Simulation summary

TASK gives the complex of O with a Si dangling bond (three Si neighbors) in the vicinity of the Si(001)/HfSiO₄ interface (0.6 Å into the Si from interface 2, the lower (001) face of Si against HfSiO4) (remark: one site in one model; shallow levels aren't counted; a lower structure may be missing; the passivant also bonds to other atoms; includes a wider rearrangement of the stack) a thermodynamically stable charge state across the entire band gap of Si of -1 e.